Compound & Symmetry & Method & Remark & Transverse wave speed c$_T$ in a polycrystalline solid [km/s] & Debye temperature from elastic constants [K] \\
\hline
MgZnCdO$_3$ & Cm & SevenNet-0 (machine-learned potential) & - & 2.557 & 358.2 \\
Mo$_2$RuIrO$_8$ & P2/m & MACE-MPA-0 (machine-learned potential) & doubtful: it relaxed to a cell whose proportions differ from the given one's by over 8% & 3.096 & 458.4 \\
YScGa$_2$O$_6$ & R3 & MACE-MPA-0 (machine-learned potential) & - & 3.554 & 522.5 \\
TaNbB$_4$ & Immm & SevenNet-l3i5 (machine-learned potential) & - & 3.997 & 630.3 \\
NaLi2N3C3O3 & Cm & MACE-MPA-0 (machine-learned potential) & - & 1.968 & 280.1 \\
Co$_8$Si$_2$VGe & Pm & PET-OMat-S (machine-learned potential) & - & 3.425 & 512.0 \\
Ag2CdHgAs2S6 & P1 & PET-OMat-S (machine-learned potential) & - & 1.609 & 186.2 \\
Si$_4$Ge$_3$C & P$\bar{4}$3m & PET-OMat-S (machine-learned potential) & - & 3.621 & 453.8 \\
Zn2Ge2AsP3 & C2 & r²SCAN+D3(BJ) & - & 3.415 & 413.8 \\
MgCd$_2$Zn$_3$O$_6$ & P31m & MACE-MPA-0 (machine-learned potential) & - & 2.338 & 327.3 \\
GaAl2P2As & Cm & PBEsol & - & 3.646 & 436.7 \\
Hf$_2$Ni$_8$AsP$_3$ & Amm2 & PET-OMat-S (machine-learned potential) & - & 2.842 & 409.2 \\
Cu3AgBr4 & P-43m & PET-MAD-S 1.6 (machine-learned potential) & - & 1.105 & 129.2 \\
Al2GaInN4 & Pm & PBE & - & 4.297 & 618.9 \\
Rb2BiSbAl2O7 & P3m1 & SevenNet-0 (machine-learned potential) & - & 1.909 & 237.5 \\
Mg$_3$ZnCl$_8$ & P1 & SevenNet-l3i5 (machine-learned potential) & - & 1.375 & 141.9 \\